First-principles data

When rock-salt Al0.75Sc0.25N doped with 2.08 at.% Lu (cation basis) (stress-free, one quasi-random Al35Sc12LuN48 cell) is calculated with HSE06 on r²SCAN+rVV10 geometries (remark: the same calculation in r2SCAN+rVV10 missed its lab check), the energy relative to the wurtzite phase is 165.4 meV per formula unit.